Simulation summary

Compound & Symmetry & Method & Result \\
\hline
Ti$_{2}$CrAg & No. 123 & r2SCAN + SOC & magnetic anisotropy constant -0.073 MJ/m³; magnetic anisotropy energy -0.029 meV per magnetic atom \\
V6Mn5Ni & Immm & r2SCAN + SOC & magnetic anisotropy constant 0.0091 MJ/m³; magnetic anisotropy energy 0.0008 meV per magnetic atom \\
MoMn$_{2}$Pt$_{9}$ & No. 123 & r2SCAN + SOC & magnetic anisotropy constant 0.15 MJ/m³; magnetic anisotropy energy 0.082 meV per magnetic atom \\
MnRu$_{3}$Al$_{2}$ & No. 65 & r2SCAN + SOC & magnetic anisotropy constant 0.34 MJ/m³; magnetic anisotropy energy 0.17 meV per magnetic atom; magnetic anisotropy field 2.4 T; magnetic hardness parameter 1.82; bound on the energy product 26 kJ/m³ \\
Hf$_{2}$CoGa & No. 11 & r2SCAN + SOC & magnetic anisotropy constant 0.21 MJ/m³; magnetic anisotropy energy 0.089 meV per magnetic atom \\
V$_{2}$MoRu$_{3}$ & No. 123 & r2SCAN + SOC & magnetic anisotropy constant 0.093 MJ/m³; magnetic anisotropy energy 0.024 meV per magnetic atom \\
Co$_{2}$MoGa & No. 123 & r2SCAN + SOC & magnetic anisotropy constant 0.30 MJ/m³; magnetic anisotropy energy 0.047 meV per magnetic atom \\
Fe2ZrAl & Fm-3m & r2SCAN + SOC & magnetic anisotropy constant -1.16 MJ/m³; magnetic anisotropy energy -0.21 meV per magnetic atom \\
Sc$_{2}$MnRh$_{9}$ & No. 123 & r2SCAN + SOC & magnetic anisotropy constant 0.053 MJ/m³; magnetic anisotropy energy 0.058 meV per magnetic atom \\
KBeVTe$_{3}$ & No. 11 & r2SCAN + SOC & magnetic anisotropy constant 0.060 MJ/m³; magnetic anisotropy energy 0.064 meV per magnetic atom \\
YCo$_{4}$Zn$_{8}$ & No. 139 & r2SCAN + SOC & magnetic anisotropy constant 0.35 MJ/m³; magnetic anisotropy energy 0.10 meV per magnetic atom; magnetic anisotropy field 2.5 T; magnetic hardness parameter 1.84; bound on the energy product 26 kJ/m³ \\
Ba2MnO3 & C2/c & r2SCAN + SOC & magnetic anisotropy constant 0.0058 MJ/m³; magnetic anisotropy energy 0.0039 meV per magnetic atom \\
Cs$_{2}$CrCl$_{2}$F$_{4}$ & No. 139 & r2SCAN + SOC & magnetic anisotropy constant -0.23 MJ/m³; magnetic anisotropy energy -0.29 meV per magnetic atom \\
NiAs-type MnSb & P63/mmc & r2SCAN + SOC & magnetic anisotropy constant -0.27 MJ/m³; magnetic anisotropy energy -0.072 meV per magnetic atom \\
FeZn$_{2}$Al & No. 139 & r2SCAN + SOC & magnetic anisotropy constant 0.27 MJ/m³; magnetic anisotropy energy 0.089 meV per magnetic atom \\
SrLa3Mn3CrO12 & R3 & r2SCAN + SOC & magnetic anisotropy constant 0.026 MJ/m³; magnetic anisotropy energy 0.0094 meV per magnetic atom \\
Sr$_{2}$V$_{3}$O$_{8}$(OH) & No. 11 & r2SCAN + SOC & magnetic anisotropy constant 0.041 MJ/m³; magnetic anisotropy energy 0.048 meV per magnetic atom \\
Zn$_{2}$Cr$_{3}$O$_{8}$ & No. 2 & r2SCAN + SOC & magnetic anisotropy constant 0.26 MJ/m³; magnetic anisotropy energy 0.075 meV per magnetic atom; magnetic anisotropy field 1.3 T; magnetic hardness parameter 1.13; bound on the energy product 52 kJ/m³ \\
LaFeGeN & P4/nmm & r2SCAN + SOC & magnetic anisotropy constant -0.042 MJ/m³; magnetic anisotropy energy -0.017 meV per magnetic atom \\
Ti3Co2Zn & P4/mmm & r2SCAN + SOC & magnetic anisotropy constant -0.069 MJ/m³; magnetic anisotropy energy -0.018 meV per magnetic atom \\
V$_{6}$Cr$_{5}$Mn & No. 71 & r2SCAN + SOC & magnetic anisotropy constant 0.0099 MJ/m³; magnetic anisotropy energy 0.0008 meV per magnetic atom \\
Co$_{2}$NiPd$_{6}$ & No. 69 & r2SCAN + SOC & magnetic anisotropy constant 1.25 MJ/m³; magnetic anisotropy energy 0.32 meV per magnetic atom; magnetic anisotropy field 4.7 T; magnetic hardness parameter 1.88; bound on the energy product 88 kJ/m³ \\
Co$_{3}$Pt$_{12}$Cu & No. 123 & r2SCAN + SOC & magnetic anisotropy constant 0.52 MJ/m³; magnetic anisotropy energy 0.25 meV per magnetic atom; magnetic anisotropy field 2.7 T; magnetic hardness parameter 1.67; bound on the energy product 46 kJ/m³ \\
VCo$_{4}$Ge$_{2}$ & No. 166 & r2SCAN + SOC & magnetic anisotropy constant 0.026 MJ/m³; magnetic anisotropy energy 0.0036 meV per magnetic atom \\